Compound	Space group	Case	Theory	Remark	Theoretical band gap [eV]	experimental value
Na₃LuCl₆	R3, rhombohedral	-	PBEsol+SOC	-	5.33	-
MnSe	P3̄m1, trigonal	-	PBEsol+DMFT	-	2.31	MnSe (NaCl type, Fm-3m): band gap = 2.5 eV
As	C2/m, monoclinic	-	rVV10	doubtful: it relaxed to a cell whose proportions differ from the given one's by over 8%	0.00	As (amorphous): band gap = 1.18 eV (300 K)
Ga2PSb	P3m1	P3m1 order with 50% unlike pairs	HSE06	-	0.00	-
C₅H₈O₃S₂	P2₁/c, monoclinic	pressurized to 1 GPa	DD-r2SCANH	-	5.72	-
Al4PAs3	Amm2	-	HSE06	-	2.07	-
CaSn₂S₃	P3̄m1, trigonal	-	BEEF-vdW	-	0.67	-
Ca₃Y	Cmmm, orthorhombic	pressurized to 6 GPa	TPSS	-	0.00	-
KVHFBr2	Pmmm	on the lattice of KVHFCl2	optB88-vdW	-	0.00	-
ZrMnGaC	P-6m2	on the lattice of TiMnGaC	TM	-	0.00	-
Sc₃S	Cmcm, orthorhombic	-	PBEsol	-	0.00	-
SrY₄S₅	R3̄m, rhombohedral	-	vdW-DF3-opt2	-	0.00	-
WO₃	Pm3̄m, cubic	pressurized to 10 GPa	MN12-SX	-	2.06	WO3 (P21/c) at ambient pressure: band gap = 2.7 eV
W₂VReS₈	Imm2, orthorhombic	-	PBEsol	-	0.55	-
Zn4HgS2Te3	Cm	-	HSE06	-	1.52	-
ordered CdS₀.₇₅Se₀.₂₅	Pc, monoclinic	-	PBEsol+D3(BJ)	-	1.01	-